Computed values

compound	system	theory	remark	result
gaseous tantalum pentabromide (TaBr5)	Br atom (bonded to Ta; Br-Ta 2.42 Å; one of 3 alike), isolated molecule	all-electron r2SCAN ΔSCF on r2SCAN+rVV10 geometries	its lab check passed, but lacked some of these elements	core-level Br 3d5/2 binding-energy shift (relative to Br bonded to H in gaseous HBr) -1.13 eV
bare TiN(100)	Br atom (in Br3Si; bonded to Si, and to Ti of the surface; one of 2 alike) of reacted SiBr4 (split into Br3Si (on Ti) and Br (on Ti)), coverage 0.86 per nm²	PBEsol ΔSCF on r2SCAN+rVV10 geometries	not checked against measurements; other products may be lower	core-level Br 3d5/2 binding-energy shift (relative to Br bonded to Si in gaseous SiBr4, after adding the adsorbate-free surface's work function) -3.82 eV
hydroxylated (001) surface of anatase TiO2 with 4.7 terminal OH groups per nm²	Br atom (in Br2Ti; bonded to Ti; accepting an H bond from O; one of 2 alike) of the adsorbed product of the step O-H* + O-TiBr3* → (O)2TiBr2* + HBr (earlier: TiBr4 binds at O-H and loses Br as HBr), coverage 0.78 per nm²	r2SCAN ΔSCF on r2SCAN+rVV10 geometries	not checked against measurements; the real surface's full reconstruction is left out; the product may have lower forms	core-level Br 3d5/2 binding-energy shift (relative to Br bonded to Ti in gaseous TiBr4) -1.36 eV; initial-state part of the Br 3d5/2 shift (relative to Br bonded to Ti in gaseous TiBr4) -0.44 eV; final-state (screening) part of the Br 3d5/2 shift (relative to Br bonded to Ti in gaseous TiBr4) -0.92 eV